First-principles data

WAu7 (space group Im-3m); r2SCAN meta-GGA (remark: doubtful: the cell and its end members may not have kept one structure); energy of mixing from W and Au in the Im-3m structure: 419.8 meV/atom